DFT results

Crystal	Theory	Remark	Result
non-crystalline B0.65Al0.35O1.5	r2SCAN+rVV10	a learned potential made the glass	harmonic heat capacity at 100 K 0.304 J/(g K); harmonic heat capacity at 150 K 0.467 J/(g K); harmonic heat capacity at 200 K 0.614 J/(g K); harmonic heat capacity at 250 K 0.742 J/(g K); harmonic heat capacity at 300 K 0.851 J/(g K); harmonic heat capacity at 400 K 1.02 J/(g K)
non-crystalline As45S20Se35	r2SCAN+rVV10	a learned potential made the glass	harmonic heat capacity at 500 K 0.359 J/(g K); harmonic heat capacity at 600 K 0.362 J/(g K)
amorphous Si74Zr16B10 oxide	r2SCAN+rVV10	a learned potential made the glass	harmonic heat capacity at 100 K 0.247 J/(g K); harmonic heat capacity at 150 K 0.379 J/(g K); harmonic heat capacity at 200 K 0.491 J/(g K); harmonic heat capacity at 250 K 0.584 J/(g K); harmonic heat capacity at 300 K 0.662 J/(g K); harmonic heat capacity at 400 K 0.780 J/(g K)
amorphous Si78La22 oxynitride with 16% N	r2SCAN+rVV10	a learned potential made the glass	harmonic heat capacity at 500 K 0.692 J/(g K); harmonic heat capacity at 600 K 0.732 J/(g K)
amorphous Hf50Si23Lu14Al13 oxide	r2SCAN+rVV10	a learned potential made the glass	harmonic heat capacity at 500 K 0.401 J/(g K); harmonic heat capacity at 600 K 0.418 J/(g K)
non-crystalline Ge48In13Se27Te12	r2SCAN+rVV10	a learned potential made the glass	harmonic heat capacity at 100 K 0.207 J/(g K); harmonic heat capacity at 150 K 0.244 J/(g K); harmonic heat capacity at 200 K 0.261 J/(g K); harmonic heat capacity at 250 K 0.270 J/(g K); harmonic heat capacity at 300 K 0.276 J/(g K); harmonic heat capacity at 400 K 0.281 J/(g K)
a-B6Co73Hf13Mo8	r²SCAN	a learned potential made the glass	harmonic heat capacity at 100 K 0.190 J/(g K); harmonic heat capacity at 150 K 0.249 J/(g K); harmonic heat capacity at 200 K 0.279 J/(g K); harmonic heat capacity at 250 K 0.296 J/(g K); harmonic heat capacity at 300 K 0.307 J/(g K); harmonic heat capacity at 400 K 0.318 J/(g K)
amorphous Fe79B11Si10	r²SCAN	a learned potential made the glass	harmonic heat capacity at 500 K 0.491 J/(g K); harmonic heat capacity at 600 K 0.499 J/(g K)
amorphous Nb59Ti18Ba13Si10 oxide	r2SCAN+rVV10	a learned potential made the glass	harmonic heat capacity at 500 K 0.583 J/(g K); harmonic heat capacity at 600 K 0.605 J/(g K)
amorphous Si16Te84	r2SCAN+rVV10	a learned potential made the glass	harmonic heat capacity at 500 K 0.219 J/(g K); harmonic heat capacity at 600 K 0.221 J/(g K)
non-crystalline Zr0.33Hf0.27Y0.21Ti0.19O1.895	r2SCAN+rVV10	a learned potential made the glass	harmonic heat capacity at 500 K 0.473 J/(g K); harmonic heat capacity at 600 K 0.489 J/(g K)
a-Co84Y16	r²SCAN	a learned potential made the glass	harmonic heat capacity at 100 K 0.237 J/(g K); harmonic heat capacity at 150 K 0.306 J/(g K); harmonic heat capacity at 200 K 0.339 J/(g K); harmonic heat capacity at 250 K 0.356 J/(g K); harmonic heat capacity at 300 K 0.366 J/(g K); harmonic heat capacity at 400 K 0.377 J/(g K)
non-crystalline In0.78Ga0.13Hf0.09O1.545	r2SCAN+rVV10	a learned potential made the glass	harmonic heat capacity at 100 K 0.161 J/(g K); harmonic heat capacity at 150 K 0.234 J/(g K); harmonic heat capacity at 200 K 0.290 J/(g K); harmonic heat capacity at 250 K 0.330 J/(g K); harmonic heat capacity at 300 K 0.359 J/(g K); harmonic heat capacity at 400 K 0.394 J/(g K)
amorphous Zr53Ba47 oxynitride with 30% N	r2SCAN+rVV10	a learned potential made the glass	harmonic heat capacity at 100 K 0.182 J/(g K); harmonic heat capacity at 150 K 0.250 J/(g K); harmonic heat capacity at 200 K 0.298 J/(g K); harmonic heat capacity at 250 K 0.332 J/(g K); harmonic heat capacity at 300 K 0.356 J/(g K); harmonic heat capacity at 400 K 0.385 J/(g K)
non-crystalline Hf0.62Mg0.17Zr0.15Si0.06OxNy (N/(N+O) = 0.11)	r2SCAN+rVV10	a learned potential made the glass	harmonic heat capacity at 500 K 0.384 J/(g K); harmonic heat capacity at 600 K 0.397 J/(g K)
non-crystalline Si0.16B0.08C0.46N0.3 (2.898 g/cc)	r2SCAN+rVV10	a learned potential made the glass; the alloy has partly unmixed	harmonic heat capacity at 100 K 0.138 J/(g K); harmonic heat capacity at 150 K 0.289 J/(g K); harmonic heat capacity at 200 K 0.445 J/(g K); harmonic heat capacity at 250 K 0.593 J/(g K); harmonic heat capacity at 300 K 0.728 J/(g K); harmonic heat capacity at 400 K 0.949 J/(g K)
non-crystalline Ge7Sb35Te58	r2SCAN+rVV10	a learned potential made the glass	harmonic heat capacity at 500 K 0.203 J/(g K); harmonic heat capacity at 600 K 0.204 J/(g K)
non-crystalline As27Ge22Te51	r2SCAN+rVV10	a learned potential made the glass	harmonic heat capacity at 100 K 0.187 J/(g K); harmonic heat capacity at 150 K 0.215 J/(g K); harmonic heat capacity at 200 K 0.227 J/(g K); harmonic heat capacity at 250 K 0.234 J/(g K); harmonic heat capacity at 300 K 0.237 J/(g K); harmonic heat capacity at 400 K 0.241 J/(g K)
non-crystalline Si0.76H0.24 (2.129 g/cc)	r2SCAN+rVV10	a learned potential made the glass	harmonic heat capacity at 100 K 0.313 J/(g K); harmonic heat capacity at 150 K 0.489 J/(g K); harmonic heat capacity at 200 K 0.629 J/(g K); harmonic heat capacity at 250 K 0.733 J/(g K); harmonic heat capacity at 300 K 0.808 J/(g K); harmonic heat capacity at 400 K 0.903 J/(g K)
non-crystalline Ge43Se36Te21	r2SCAN+rVV10	a learned potential made the glass	harmonic heat capacity at 100 K 0.210 J/(g K); harmonic heat capacity at 150 K 0.246 J/(g K); harmonic heat capacity at 200 K 0.262 J/(g K); harmonic heat capacity at 250 K 0.271 J/(g K); harmonic heat capacity at 300 K 0.276 J/(g K); harmonic heat capacity at 400 K 0.281 J/(g K)
non-crystalline B0.37H0.3N0.25C0.08 (2.038 g/cc)	r2SCAN+rVV10	a learned potential made the glass	harmonic heat capacity at 100 K 0.209 J/(g K); harmonic heat capacity at 150 K 0.408 J/(g K); harmonic heat capacity at 200 K 0.621 J/(g K); harmonic heat capacity at 250 K 0.834 J/(g K); harmonic heat capacity at 300 K 1.04 J/(g K); harmonic heat capacity at 400 K 1.39 J/(g K)
amorphous Ti81Hf11Bi8 oxide	r2SCAN+rVV10	a learned potential made the glass	harmonic heat capacity at 500 K 0.614 J/(g K); harmonic heat capacity at 600 K 0.636 J/(g K)
non-crystalline As27Ge28S19Te26	r2SCAN+rVV10	a learned potential made the glass	harmonic heat capacity at 100 K 0.208 J/(g K); harmonic heat capacity at 150 K 0.252 J/(g K); harmonic heat capacity at 200 K 0.274 J/(g K); harmonic heat capacity at 250 K 0.286 J/(g K); harmonic heat capacity at 300 K 0.294 J/(g K); harmonic heat capacity at 400 K 0.301 J/(g K)
amorphous Ti85Pb15 oxide	r2SCAN+rVV10	a learned potential made the glass	harmonic heat capacity at 100 K 0.206 J/(g K); harmonic heat capacity at 150 K 0.318 J/(g K); harmonic heat capacity at 200 K 0.407 J/(g K); harmonic heat capacity at 250 K 0.473 J/(g K); harmonic heat capacity at 300 K 0.522 J/(g K); harmonic heat capacity at 400 K 0.585 J/(g K)